With r2SCAN, we obtain for an O atom (bonded to 2 In, 1 Ga and 1 Zn; 3.68 Å from the defect) at an O vacancy holding two H (charge +2; as one H on metal and a hydroxyl; the missing O was bonded to 2 In and 2 Ga; nearest metals Ga at 1.7 Å, In at 2.3 Å, In at 2.4 Å, Ga at 2.6 Å and In at 3.5 Å) in amorphous InGaZnO_x (In/Ga/Zn molar ratio 3/2/1) (remark: not checked against measurements; a learned potential made the glass; without the cell's charged background, about 0.2 eV higher per unit of positive charge; with the core hole its sign may differ) a ΔEB(O 1s, initial state) with respect to the pristine-film O average of 0.50 eV and an O 1s binding energy shift without final-state effects, relative to the same atom in the absence of the defect of 0.49 eV.

With r2SCAN, we obtain for an O atom (bonded to 4 Zn; 3.60 Å from the defect) at an O vacancy (charge +2; the missing O was bonded to 1 Ga and 3 Zn; nearest metals Zn at 2.0 Å, Zn at 2.1 Å, Zn at 2.1 Å, Ga at 2.5 Å and Zn at 3.2 Å) in amorphous InGaZnO_x (In/Ga/Zn molar ratio 1/3/6) (remark: not checked against measurements; a learned potential made the glass; without the cell's charged background, about 0.2 eV higher per unit of positive charge; with the core hole its sign may differ) a ΔEB(O 1s, initial state) with respect to the pristine-film O average of 0.34 eV and an O 1s binding energy shift without final-state effects, relative to the same atom in the absence of the defect of -0.12 eV.

With r2SCAN, we obtain for an O atom (bonded to 1 In and 2 Ga; 2.94 Å from the defect) at an O vacancy holding one H (charge -1; as H on metal; the missing O was bonded to 2 In and 1 Ga; nearest metals In at 1.6 Å, Ga at 1.8 Å, In at 2.5 Å, Ga at 3.1 Å and Ga at 3.3 Å) in amorphous In-Ga oxide (In:Ga = 1:2) (remark: not checked against measurements; a learned potential made the glass; metals trap two of the electrons, and in HSE06 such forms are almost never as stable as charge +1; without the cell's charged background, about 0.2 eV higher per unit of positive charge; with the core hole its sign may differ) a ΔEB(O 1s, initial state) with respect to the pristine-film O average of -0.14 eV and an O 1s binding energy shift without final-state effects, relative to the same atom in the absence of the defect of 0.01 eV.

Calculations on an O atom (bonded to 1 In and 2 Ga; 3.66 Å from the defect) at an O vacancy (charge +2; the missing O was bonded to 2 In and 2 Zn; nearest metals Zn at 2.1 Å, In at 2.2 Å, In at 2.3 Å, Zn at 2.5 Å and Ga at 2.7 Å) in InGaZnO₄ quenched into the amorphous state at 3 K ps⁻¹ with r2SCAN (remark: not checked against measurements; a learned potential made the glass; includes a lasting rearrangement of the glass; without the cell's charged background, about 0.2 eV higher per unit of positive charge; with the core hole its sign may differ) yield a ΔEB(O 1s, initial state) with respect to the pristine-film O average of 0.46 eV and an O 1s binding energy shift without final-state effects, relative to the same atom in the absence of the defect of -0.04 eV.

With r2SCAN, we obtain for an O atom (bonded to 2 In and 2 Zn; 3.23 Å from the defect) at an O vacancy holding one H (charge -1; as H on metal; the missing O was bonded to 1 In and 3 Zn; nearest metals Zn at 1.9 Å, Zn at 2.1 Å, Zn at 2.1 Å, In at 2.2 Å and Zn at 3.1 Å) in amorphous In-Zn oxide (In:Zn = 1:3) (remark: not checked against measurements; a learned potential made the glass; it may ionize in a larger cell; metals trap two of the electrons, and in HSE06 such forms are almost never as stable as charge +1; without the cell's charged background, about 0.2 eV higher per unit of positive charge; with the core hole its sign may differ) a ΔEB(O 1s, initial state) with respect to the pristine-film O average of 0.02 eV and an O 1s binding energy shift without final-state effects, relative to the same atom in the absence of the defect of 0.03 eV.

With r2SCAN, we obtain for an O atom (bonded to 1 In, 1 Ga and 1 Zn; 3.16 Å from the defect) at an O vacancy (charge +2; the missing O was bonded to 2 Ga and 2 Zn; nearest metals Ga at 2.1 Å, Zn at 2.2 Å, Zn at 2.5 Å, Ga at 2.6 Å and Ga at 3.4 Å) in amorphous InGaZnO_x (In/Ga/Zn molar ratio 1/2/1) (remark: not checked against measurements; a learned potential made the glass; without the cell's charged background, about 0.2 eV higher per unit of positive charge; with the core hole its sign may differ) a ΔEB(O 1s, initial state) with respect to the pristine-film O average of 0.18 eV and an O 1s binding energy shift without final-state effects, relative to the same atom in the absence of the defect of 0.30 eV.

With r2SCAN, we obtain for an O atom (bonded to 2 Ga and 1 Zn; 2.41 Å from the defect) at interstitial H (charge +1; as a hydroxyl; nearest metals Ga at 2.3 Å, Ga at 2.5 Å, Ga at 2.5 Å, Ga at 2.7 Å and Zn at 2.8 Å) in amorphous Ga-Zn oxide (Ga:Zn = 2:1) (remark: not checked against measurements; a learned potential made the glass; includes a lasting rearrangement of the glass; without the cell's charged background, about 0.2 eV higher per unit of positive charge; with the core hole its sign may differ) a ΔEB(O 1s, initial state) with respect to the pristine-film O average of 0.22 eV and an O 1s binding energy shift without final-state effects, relative to the same atom in the absence of the defect of 0.55 eV.

With r2SCAN, we obtain for an O atom (bonded to 2 In and 2 Zn; to 1 In and 3 Zn without the defect; 2.48 Å from the defect) at an O vacancy (charge 0; the missing O was bonded to 1 In and 3 Zn; nearest metals Zn at 1.7 Å, Zn at 1.8 Å, In at 2.2 Å, Zn at 2.7 Å and In at 3.0 Å) in a-InZnO (In:Zn = 1:2) (remark: not checked against measurements; a learned potential made the glass; it may ionize in a larger cell; includes a lasting rearrangement of the glass; with the core hole its sign may differ) a ΔEB(O 1s, initial state) with respect to the pristine-film O average of 0.18 eV and an O 1s binding energy shift without final-state effects, relative to the same atom in the absence of the defect of 0.21 eV.

With r2SCAN, we obtain for an O atom (bonded to 4 In; to 3 In without the defect; 3.94 Å from the defect) at an O vacancy (charge +2; the missing O was bonded to 4 In; nearest metals In at 2.1 Å, In at 2.4 Å, In at 2.6 Å, In at 3.1 Å and In at 3.1 Å) in a-InZnO (In:Zn = 5:1) (remark: not checked against measurements; a learned potential made the glass; without the cell's charged background, about 0.2 eV higher per unit of positive charge; with the core hole its sign may differ) a ΔEB(O 1s, initial state) with respect to the pristine-film O average of -0.15 eV and an O 1s binding energy shift without final-state effects, relative to the same atom in the absence of the defect of 0.36 eV.

With r2SCAN, we obtain for an O atom (bonded to 2 In and 2 Ga; 3.90 Å from the defect) at an O vacancy holding two H (charge +2; as one H on metal and a hydroxyl; the missing O was bonded to 2 In and 1 Zn; nearest metals In at 1.8 Å, Zn at 2.5 Å, Zn at 2.7 Å, In at 2.8 Å and Zn at 3.2 Å) in amorphous InGaZnO_x (In/Ga/Zn molar ratio 2/1/2) (remark: not checked against measurements; a learned potential made the glass; the structure isn't a minimum in HSE06; includes a lasting rearrangement of the glass; without the cell's charged background, about 0.2 eV higher per unit of positive charge; with the core hole its sign may differ) a ΔEB(O 1s, initial state) with respect to the pristine-film O average of 0.34 eV and an O 1s binding energy shift without final-state effects, relative to the same atom in the absence of the defect of 0.09 eV.

With r2SCAN, we obtain for an O atom (bonded to 1 In, 1 Ga and 2 Zn; 3.97 Å from the defect) at interstitial H (charge -1; as a hydroxyl; nearest metals Zn at 2.4 Å, Zn at 2.4 Å, Zn at 2.4 Å, Ga at 2.6 Å and In at 2.7 Å) in amorphous InGaZnO_x (In/Ga/Zn molar ratio 5/1/6) (remark: not checked against measurements; a learned potential made the glass; it may ionize in a larger cell; metals trap two of the electrons, and in HSE06 such forms are almost never as stable as charge +1; includes a lasting rearrangement of the glass; without the cell's charged background, about 0.2 eV higher per unit of positive charge; with the core hole its sign may differ) a ΔEB(O 1s, initial state) with respect to the pristine-film O average of 0.28 eV and an O 1s binding energy shift without final-state effects, relative to the same atom in the absence of the defect of -0.17 eV.

Calculations on an O atom (bonded to 1 In and 3 Zn; 3.28 Å from the defect) at interstitial H (charge +1; as a hydroxyl; nearest metals Zn at 2.3 Å, Zn at 2.3 Å, Zn at 2.6 Å, Zn at 2.6 Å and Zn at 2.7 Å) in a-InZnO (In:Zn = 1:5) with r2SCAN (remark: not checked against measurements; a learned potential made the glass; without the cell's charged background, about 0.2 eV higher per unit of positive charge; with the core hole its sign may differ) yield a ΔEB(O 1s, initial state) with respect to the pristine-film O average of 0.48 eV and an O 1s binding energy shift without final-state effects, relative to the same atom in the absence of the defect of -0.13 eV.

With r2SCAN, we obtain for an O atom (bonded to 4 Ga; 3.44 Å from the defect) at interstitial H (charge -1; as a hydroxyl; nearest metals Ga at 2.4 Å, Ga at 2.5 Å, Ga at 2.5 Å, Ga at 2.7 Å and Ga at 2.8 Å) in a-InGaO (In:Ga = 1:5) (remark: not checked against measurements; a learned potential made the glass; metals trap two of the electrons, and in HSE06 such forms are almost never as stable as charge +1; without the cell's charged background, about 0.2 eV higher per unit of positive charge; with the core hole its sign may differ) a ΔEB(O 1s, initial state) with respect to the pristine-film O average of 0.06 eV and an O 1s binding energy shift without final-state effects, relative to the same atom in the absence of the defect of 0.05 eV.

Calculations on an O atom (bonded to 2 In and 1 Ga; 2.42 Å from the defect) at interstitial H (charge +1; as a hydroxyl; nearest metals Ga at 2.5 Å, In at 2.6 Å, In at 2.6 Å, In at 2.8 Å and Zn at 3.2 Å) in amorphous In-Ga-Zn oxide (In:Ga:Zn = 2:3:1) with r2SCAN (remark: not checked against measurements; a learned potential made the glass; includes a lasting rearrangement of the glass; without the cell's charged background, about 0.2 eV higher per unit of positive charge; with the core hole its sign may differ) yield a ΔEB(O 1s, initial state) with respect to the pristine-film O average of -0.30 eV and an O 1s binding energy shift without final-state effects, relative to the same atom in the absence of the defect of 0.13 eV.

Calculations on an O atom (bonded to 3 In and 1 Zn; 3.50 Å from the defect) at interstitial H (charge -1; as a hydroxyl; nearest metals Ga at 2.5 Å, In at 2.7 Å, In at 2.9 Å, In at 2.9 Å and In at 2.9 Å) in amorphous In-Ga-Zn oxide (In:Ga:Zn = 10:1:1) with r2SCAN (remark: not checked against measurements; a learned potential made the glass; metals trap two of the electrons, and in HSE06 such forms are almost never as stable as charge +1; without the cell's charged background, about 0.2 eV higher per unit of positive charge; with the core hole its sign may differ) yield a ΔEB(O 1s, initial state) with respect to the pristine-film O average of 0.05 eV and an O 1s binding energy shift without final-state effects, relative to the same atom in the absence of the defect of -0.01 eV.

With r2SCAN, we obtain for an O atom (bonded to 3 In; to 4 In without the defect; 3.04 Å from the defect) at interstitial H (charge -1; as H on metal; nearest metals In at 1.9 Å, In at 2.1 Å, In at 2.9 Å, In at 3.3 Å and In at 3.4 Å) in amorphous In2O3 (remark: not checked against measurements; a learned potential made the glass; usually not the lowest form at this charge; without the cell's charged background, about 0.2 eV higher per unit of positive charge; with the core hole its sign may differ) a ΔEB(O 1s, initial state) with respect to the pristine-film O average of -0.28 eV and an O 1s binding energy shift without final-state effects, relative to the same atom in the absence of the defect of -0.29 eV.

Calculations on an O atom (bonded to 2 Ga and 2 Zn; to 2 Ga and 1 Zn without the defect; 3.07 Å from the defect) at an O vacancy holding one H (charge +1; as H on metal; the missing O was bonded to 2 Ga and 1 Zn; nearest metals Ga at 1.8 Å, Zn at 2.0 Å, Ga at 2.8 Å, Zn at 3.3 Å and Ga at 3.5 Å) in amorphous InGaZnO_x (In/Ga/Zn molar ratio 1/3/2) with r2SCAN (remark: not checked against measurements; a learned potential made the glass; includes a lasting rearrangement of the glass; without the cell's charged background, about 0.2 eV higher per unit of positive charge; with the core hole its sign may differ) yield a ΔEB(O 1s, initial state) with respect to the pristine-film O average of 0.07 eV and an O 1s binding energy shift without final-state effects, relative to the same atom in the absence of the defect of 0.32 eV.

With r2SCAN, we obtain for an O atom (bonded to 3 Ga; 3.61 Å from the defect) at interstitial H (charge -1; as H on metal; nearest metals Zn at 1.6 Å, Zn at 2.0 Å, Zn at 3.2 Å, Ga at 3.2 Å and Zn at 3.5 Å) in a-GaZnO (Ga:Zn = 1:1) (remark: not checked against measurements; a learned potential made the glass; usually not the lowest form at this charge; without the cell's charged background, about 0.2 eV higher per unit of positive charge; with the core hole its sign may differ) a ΔEB(O 1s, initial state) with respect to the pristine-film O average of 0.55 eV and an O 1s binding energy shift without final-state effects, relative to the same atom in the absence of the defect of -0.01 eV.

With r2SCAN, we obtain for an O atom (bonded to 4 In; 3.95 Å from the defect) at interstitial H (charge -1; as H on metal; nearest metals Zn at 1.7 Å, In at 1.8 Å, In at 2.8 Å, In at 2.8 Å and Ga at 3.4 Å) in amorphous InGaZnO_x (In/Ga/Zn molar ratio 3/1/2) (remark: not checked against measurements; a learned potential made the glass; usually not the lowest form at this charge; without the cell's charged background, about 0.2 eV higher per unit of positive charge; with the core hole its sign may differ) a ΔEB(O 1s, initial state) with respect to the pristine-film O average of -0.31 eV and an O 1s binding energy shift without final-state effects, relative to the same atom in the absence of the defect of -0.01 eV.

With r2SCAN, we obtain for an O atom (bonded to 2 In and 1 Ga; 2.60 Å from the defect) at interstitial H (charge -1; as a hydroxyl; nearest metals Ga at 2.3 Å, Ga at 2.6 Å, In at 2.6 Å, Ga at 2.7 Å and In at 2.7 Å) in a-InGaO (In:Ga = 1:1) (remark: not checked against measurements; a learned potential made the glass; metals trap two of the electrons, and in HSE06 such forms are almost never as stable as charge +1; includes a lasting rearrangement of the glass; without the cell's charged background, about 0.2 eV higher per unit of positive charge; with the core hole its sign may differ) a ΔEB(O 1s, initial state) with respect to the pristine-film O average of -0.44 eV and an O 1s binding energy shift without final-state effects, relative to the same atom in the absence of the defect of -0.08 eV.

Calculations on an O atom (bonded to 2 In and 2 Ga; 3.95 Å from the defect) at interstitial H (charge +1; as a hydroxyl; nearest metals In at 2.5 Å, In at 2.7 Å, In at 2.7 Å, In at 2.8 Å and In at 2.9 Å) in a-InGaO (In:Ga = 2:1) with r2SCAN (remark: not checked against measurements; a learned potential made the glass; without the cell's charged background, about 0.2 eV higher per unit of positive charge; with the core hole its sign may differ) yield a ΔEB(O 1s, initial state) with respect to the pristine-film O average of 0.63 eV and an O 1s binding energy shift without final-state effects, relative to the same atom in the absence of the defect of 0.17 eV.

With r2SCAN, we obtain for an O atom (bonded to 3 Ga; 3.46 Å from the defect) at an O vacancy holding one H (charge +1; as H on metal; the missing O was bonded to 3 Ga; nearest metals Ga at 1.7 Å, Ga at 1.8 Å, Ga at 2.6 Å, Ga at 3.3 Å and Ga at 3.4 Å) in a-GaZnO (Ga:Zn = 5:1) (remark: not checked against measurements; a learned potential made the glass; includes a lasting rearrangement of the glass; without the cell's charged background, about 0.2 eV higher per unit of positive charge; with the core hole its sign may differ) a ΔEB(O 1s, initial state) with respect to the pristine-film O average of -0.04 eV and an O 1s binding energy shift without final-state effects, relative to the same atom in the absence of the defect of -0.06 eV.

With r2SCAN, we obtain for an O atom (bonded to 4 Zn; 3.01 Å from the defect) at an O vacancy holding one H (charge +1; as H on metal; the missing O was bonded to 4 Zn; nearest metals Zn at 1.8 Å, Zn at 1.9 Å, Zn at 2.6 Å, Zn at 2.7 Å and Zn at 3.1 Å) in amorphous Ga-Zn oxide (Ga:Zn = 1:5) (remark: not checked against measurements; a learned potential made the glass; without the cell's charged background, about 0.2 eV higher per unit of positive charge; with the core hole its sign may differ) a ΔEB(O 1s, initial state) with respect to the pristine-film O average of 0.13 eV and an O 1s binding energy shift without final-state effects, relative to the same atom in the absence of the defect of 0.10 eV.

Calculations on an O atom (bonded to 2 In and 2 Zn; 3.14 Å from the defect) at an O vacancy (charge +2; the missing O was bonded to 2 In and 2 Zn; nearest metals Zn at 2.2 Å, Zn at 2.2 Å, Ga at 2.7 Å, In at 2.8 Å and In at 2.9 Å) in amorphous In-Ga-Zn oxide (In:Ga:Zn = 1:1:4) with r2SCAN (remark: not checked against measurements; a learned potential made the glass; without the cell's charged background, about 0.2 eV higher per unit of positive charge; with the core hole its sign may differ) yield a ΔEB(O 1s, initial state) with respect to the pristine-film O average of -0.21 eV and an O 1s binding energy shift without final-state effects, relative to the same atom in the absence of the defect of 0.01 eV.